Q: What does HSE06+D3(BJ) give for cubic S3Sr4Te (No. 221) (remark: doubtful: it includes the strain energy of another functional's geometry)?
A: The energy of mixing from SrS and SrTe in the Fm-3m structure is 89.98 meV/atom.